HSE03 run on K5LiSbAs (R3m) finished: mixing energy relative to K5LiSb2 and K5LiAs2 in the R-3m structure = 3.209 meV per atom